| compound | symmetry | case | method | remark | result | experiment |
|---|---|---|---|---|---|---|
| Sn<sub>3</sub>HgSeTe<sub>3</sub> | Amm2 | - | GGA-PBEsol | - | shear modulus (Hill average) 16.91 GPa; Young's modulus (Hill average) 43.16 GPa; Poisson's ratio (Hill average) 0.276; longitudinal speed of sound in a polycrystal 2.763 km/s; transverse speed of sound in a polycrystal 1.536 km/s; elastic Debye temperature 164.8 K | - |
| NaAg<sub>3</sub>ZrSe<sub>4</sub> | P-43m | - | GGA-PBEsol | - | hole mass (harmonic mean over directions) 0.604 m_e; shear modulus (Hill average) 10.73 GPa; Young's modulus (Hill average) 29.31 GPa; elastic constant C11 60.61 GPa; elastic constant C12 24.20 GPa | - |
| strontium hexafluorogermanate | Fm-3m | - | HSE | - | bulk modulus 53 GPa | - |
| Cu<sub>2</sub>ZnSnSeTe<sub>3</sub> | Cm | +1% biaxial strain in the (001) plane | GGA-PBEsol | - | volume 26.8 Å³ per atom | - |
| RbLiZnF6 | P312 | +1.5% uniaxial strain along [0001], other dimensions held | HSE | - | density of states within about 0.2 eV of the Fermi level 0.856 states/eV per atom | - |
| Ba1 O8 Se2 Sr1 | P-3m1 | - | GGA-PBEsol | - | mean electronic relative permittivity 2.693; long-wavelength refractive index (mean over directions) 1.641; birefringence (extraordinary less ordinary index) -0.040 | - |
| BaBeSnO4 | Cm | - | r²SCAN+D3(BJ)-ATM | doubtful: it includes the strain energy of another functional's geometry | formation energy -2.45 eV per atom | - |
| ScIn<sub>3</sub>Se<sub>4</sub>Te<sub>2</sub> | Cm | - | MACE-MPA-0+D3(BJ) (machine-learned potential) | - | formation energy -0.69 eV per atom | - |
| CuAu2AsS4 | I-42m | - | r²SCAN+SOC | - | formation energy -0.02 eV per atom | - |
| Mg2Cd3S3Te2 | R3m | -1.6% uniaxial strain along [11-20] | HSE | - | volume 28.1 Å³ per atom | - |
| VSn<sub>2</sub>S<sub>3</sub>Se<sub>3</sub> | R3 | +2.4% biaxial strain in the (0001) plane | r²SCAN+D3(BJ) | - | density of states within about 0.2 eV of the Fermi level 0.286 states/eV per atom; energy relative to the unstrained cell 11.31 meV/atom; mean in-plane stress, positive in tension 3.177 GPa | - |
| bismuth antimonate | I4<sub>1</sub>/a | - | r²SCAN+D3(BJ) | - | hole mass (harmonic mean over directions) 1.438 m_e; highest zone-centre vibration of the computed cell 719.6 cm⁻¹ | - |
| TaRuAu | I4mm | - | r²SCAN+SOC | - | calculated band gap 0.00 eV | - |
| TlHSe | I4mm | - | GLLB-SC | doubtful | electron effective mass 0.47 electron masses | - |
| TaHfMoS<sub>6</sub> | P3m1 | on the lattice of TaTiMoS6 | r²SCAN+D3(BJ) | without LO-TO splitting | highest zone-center phonon 451 cm⁻¹ | - |
| Mg<sub>2</sub>Cd<sub>2</sub>HgS<sub>5</sub> | Imm2 | - | GGA-PBEsol | - | electron effective mass 0.17 electron masses | - |
| NaRbSeO<sub>4</sub> | I-4 | - | SevenNet-0 (machine-learned potential) | - | volume 22.6 Å³ per atom | - |
| CsYIn2Br5Cl | P1 | - | GGA-PBEsol | - | density 3.802 g/cm³; mean distance to the nearest neighbour 2.881 Å; lattice constant a 7.968 Å; lattice constant b 7.982 Å; lattice constant c 8.342 Å; mean distance from Cl to its nearest neighbour 2.625 Å | - |
| CSe2 | C2221 | - | HSE | - | calculated smallest direct gap 1.622 eV | - |
| Ag<sub>3</sub>BiSe<sub>4</sub> | I-42m | - | PET-OMAD-S (machine-learned potential) | without LO-TO splitting | highest zone-center phonon 175 cm⁻¹ | - |
| CdInGaTe<sub>2</sub>S<sub>2</sub> | P1 | - | PET-MAD-S 1.6 (machine-learned potential) | - | shear modulus (Hill average) 18.03 GPa; Young's modulus (Hill average) 45.86 GPa; Poisson's ratio (Hill average) 0.272; longitudinal speed of sound in a polycrystal 3.385 km/s; transverse speed of sound in a polycrystal 1.895 km/s; elastic Debye temperature 204.1 K | - |
| CdZn<sub>4</sub>S<sub>2</sub>Se<sub>3</sub> | R3m | - | r²SCAN+D3(BJ)-ATM | doubtful: it includes the strain energy of another functional's geometry | formation energy -0.87 eV per atom | - |
| hafnium monosilicide | Cmcm | - | DFT-LDA | doubtful: it includes the strain energy of another functional's geometry | formation energy -0.89 eV per atom | HfSi (Pnma): formation enthalpy = -142 kJ/mol, or -0.737 eV/atom (298 K) |
| YSc<sub>3</sub>Cu<sub>4</sub>Si<sub>4</sub> | C2/m | - | PET-OMat-S (machine-learned potential) | - | bulk modulus 100 GPa | - |